Y substituting for Sr in BaSrAg2Te2F2 (P4mm) (1 in 4) was studied in r2SCAN, where its substitution energy E_sub equals 1.9 eV.
Within SCAN+rVV10, Ti4Ru5Si (P4/mmm) is found to have a calculated band-gap energy of 0.0 eV.
As measured, undoped AlSb (cubic, F-43m) has a band gap of 1.62 eV (298 K). Within LDA, an As_Al center in AlSb (sublattice concentration 1/27) is found to have a calculated largest gap near EF of 0.460 eV and a calculated energy gap between occupied and unoccupied states of 0.460 eV.
A neutral Mg-on-Ca antisite (4-fold site) in Ca4MgAg (P4/mmm) (24-atom cell) was studied in HSE06, where its average DOS within approximately ±0.4 eV of the Fermi level equals 0.715 states/eV per atom.
A Nb_Ga center in rhombohedral ZnGaInO4 (R3m, no. 160) (sublattice concentration 1/4) was studied in r2SCAN, where its cell parameter a equals 3.352 Å, its lattice constant c equals 26.05 Å, its average distance from the dopant site to its 5 nearest neighbors equals 2.008 Å and its ΔV/V (per-atom volumes) equals 3.639 %.
hexagonal TiHfGe (P-62m, no. 189) was studied in PET-OMat-S (machine-learned potential), where its lowest optical phonon frequency at Γ (imaginary shown as negative) equals 99.22 cm⁻¹.
Cs4Na4Tl4BiSb3 (R3m) was studied in r2SCAN (remark: doubtful: the result may have an error that comes from the set-up or the analysis), where its electron effective mass equals 0.36 m₀.
Within r2SCAN, trigonal Nb4Pb2SrBa2O15 (P3m1, no. 156) is found to have a ΔHf of -2.9 eV per atom.
A Cd_i⁰ center in hexagonal AlCdLa3S7 (P63, no. 173) (24-atom supercell, elemental reference states) was studied in HSE06 (remark: doubtful: it includes the strain energy of another functional's geometry), where its E_form equals 3.0 eV.
A neutral Sn-on-Ge antisite in Sn3GeSi2 (Cm) (36-atom cell) was studied in HSE06, where its average DOS within approximately ±0.4 eV of the Fermi level equals 0.025 states/eV per atom.
A Lu_Sc center (next to 2 Cu and 10 Si) in orthorhombic CuSc2Si3 (Fmmm, no. 69) (sublattice concentration 1/12) was studied in r2SCAN, where its cell parameter a equals 7.495 Å, its cell length b equals 7.816 Å, its lattice constant c equals 13.54 Å, its average distance from the dopant site to its 12 nearest neighbors equals 2.961 Å and its ΔV/V (per-atom volumes) equals 0.571 %.
cubic CuGd(110) (Pm-3m, no. 221) (9.7 Å thick) was studied in HSEsol, where its E_vac − EF equals 3.1 eV.
Within BEEF-vdW, tetragonal CdFrP(100) (P4/nmm, no. 129) (9.0 Å thick) is found to have an electron affinity of 3.0 eV.
A sheet of MnS2O6F2 (P-3) (3 layers) was studied in LDA+U, where its ionization potential equals 7.1 eV.
A V_Br⁰ center (site 1 of 3) in monoclinic Tl2Li3Br5 (C2/m, no. 12) (30-atom host supercell) was studied in PBEsol, where its calculated largest gap near EF equals 2.167 eV and its calculated energy gap between occupied and unoccupied states equals 0.076 eV.
A Zr_i⁰ center in trigonal ZrHf3N2 (P-3m1, no. 164) (36-atom supercell, elemental reference states) was studied in PET-OMAD-S (machine-learned potential), where its E_form equals 6.0 eV.
Re substituting for Zn in wurtzite ZnSe (P63mc) (1 in 24) was studied in PBEsol, where its substitution energy E_sub equals 5.2 eV.
A V_Sb⁰ center (site 2 of 3) in trigonal Al4AsSb3 (P3m1, no. 156) (72-atom host supercell) was studied in B3LYP (remark: doubtful), where its calculated largest gap near EF equals 0.642 eV, its calculated energy gap between occupied and unoccupied states equals 0.642 eV and its total spin magnetic moment of the cell equals 1 μ_B.
Within PBEsol, tetragonal Cs4Cl3Br(100) (I4/mmm, no. 139) (7.0 Å thick) is found to have a calculated band-gap energy of 4.4 eV.
Within PBEsol, a V_Rb⁰ center in tetragonal URb2O4 (I4/mmm, no. 139) (35-atom host supercell) (remark: doubtful: the moment doesn't fit the electron count, so bands are partly filled on this k-mesh) is found to have a total spin magnetic moment of the cell of 0.552 μ_B and a maximum site-projected spin moment of 0.024 μ_B.
Within r2SCAN-L, Y4Zr3O12 (P-1) is found to have an electron effective mass of 1.66 m₀.
Within r2SCAN, the (100) surface of VPd5 (Cmmm) (7.7 Å film) is found to have an electron spin polarization in an energy window around EF of 53.08 % and a maximum site-projected spin moment of 1.842 μ_B.
rhombohedral NiPtFe2(11-20) (R-3m, no. 166) (6.5 Å thick) was studied in EAM (force field), where its surface energy γ equals 2.4 J/m2.
A Si_Al center in monoclinic AlGaS2Se (Cm, no. 8) (sublattice concentration 1/6) was studied in HSE06, where its substitution energy E_sub equals 3.2 eV.
Within HSE06, the (11-20) surface of Hf2ZrTiN4 (R-3m) (4.7 Å film) is found to have an E_vac − EF of 3.2 eV.
A La_Ti⁰ center in tetragonal Ti2LaSrO6 (I-42m, no. 121) (40-atom supercell, elemental reference states) was studied in PBEsol (remark: doubtful: the cell, or its vacuum, may be too small for this result), where its E_form equals 2.9 eV.
The (010) surface of Co2PtNi3 (Amm2) (5.1 Å film) was studied in r2SCAN, where its net magnetic moment μ equals 1.2 μ_B/atom.
Within v2-sregTM, a neutral Mo-on-Rh antisite in Mo2IrRh (Pmm2) (32-atom cell) is found to have an average DOS within approximately ±0.4 eV of the Fermi level of 0.830 states/eV per atom.
orthorhombic AuSr2(001) (Pnnm, no. 58) (11.2 Å thick) was studied in BLYP, where its E_vac − EF equals 2.5 eV.
Zn substituting for Mg in Mg2C3 (C2/m) (1 in 24) was studied in r2SCAN, where its substitution energy E_sub equals 1.6 eV.
Within r2SCAN+SOC, the (001) surface of Ta2Ru (I4/mmm) (4.8 Å film) is found to have a surface energy γ of 3.7 J/m2.
A sheet of orthorhombic VOF2 (Imm2, no. 44) (thickness 1 layer) was studied in rev-vdW-DF2, where its calculated band-gap energy equals 0.6 eV.